Simulation summary

## orthorhombic ordered ZrTa0.5Nb0.5N2 (Pmm2, #25), Sc on the Zr site (site 1 of 2), 12.5% Sc
LAK results
density of states within about 0.4 eV of the Fermi level: 0.327 states/eV per atom

## monoclinic ordered Hf0.25Zr0.5Ti0.25N (P2/m, #10)
WC results
density of states within about 0.4 eV of the Fermi level: 0.371 states/eV per atom

## cubic Cu (Fm-3m, #225), neutral N interstitial, 27-atom cell
RPBE results
density of states within about 0.4 eV of the Fermi level: 0.296 states/eV per atom

## bcc Nb, Sn at a substitutional site, 1 in 32
DFT (PBEsol) results
density of states within about 0.4 eV of the Fermi level: 1.238 states/eV per atom

## cubic YAu4Ag intermetallic (F-43m, #216), neutral vacant Ag site, 24-atom cell
DFT (PBEsol) results
density of states within about 0.4 eV of the Fermi level: 0.449 states/eV per atom

## tetragonal thorium ruthenium germanide (ThRu2Ge2) (I4/mmm, #139)
r2SCAN+SOC results
density of states within about 0.4 eV of the Fermi level: 0.440 states/eV per atom

## monoclinic tantalum tin selenide (TaSnSe4) (C2/m, #12)
r2SCAN+rVV10 results
density of states within about 0.4 eV of the Fermi level: 0.285 states/eV per atom

## orthorhombic tantalum hafnium titanium silicide (Ta3Hf3Ti2Si8) (Pmm2, #25)
DFT (r2SCAN) results
density of states within about 0.4 eV of the Fermi level: 0.472 states/eV per atom

## tetragonal cesium oxide (CsO2) (I4/mmm, #139), S on the O site, under -2% of biaxial strain in the (001) plane, 1 in 16
DFT-LDA results
density of states within about 0.4 eV of the Fermi level: 1.109 states/eV per atom

## trigonal ordered Mg0.5Cd0.5 (P3m1, #156)
DFT (PBE) results
density of states within about 0.4 eV of the Fermi level: 0.382 states/eV per atom

## tetragonal zirconium niobium carbide (ZrNbC2) (P4/mmm, #123)
DFT-LDA results
density of states within about 0.4 eV of the Fermi level: 0.306 states/eV per atom

## η2-AlCu (C2/m), Sn substituting for Al (next to 6 Al and 6 Cu), 20% Sn
PBE+D3(BJ) results
density of states within about 0.4 eV of the Fermi level: 0.250 states/eV per atom